Calculated properties

According to DFT-PBEsol, NbFeSb [F4̄3m] (+6.75% [001]/[110] shear strain) has a calculated direct band gap of 1.161 eV.
At the DFT-HSE06 level, NaSi2N3 [Cmc21] (-0.8% uniaxial strain along [010]) shows a calculated direct band gap of 5.846 eV.
According to rSCAN, CsRbZrF₆ [P3̄m1] (under uniaxial strain of +0.75% in the [11̄00] direction) has a calculated direct band gap of 7.664 eV.
According to GW (G0W0@PBEsol), In₂GaAlN₄ [P3m1] has a calculated direct band gap of 1.061 eV.